Calculated properties

Within MACE-MPA-0 (machine-learned potential), Be3Cd2STe4 (Cm) is found to have a K0 of 49 GPa.
Within DFT (PBEsol), monoclinic LiAg2Sc3O6 (#12) is found to have a K0 of 126 GPa.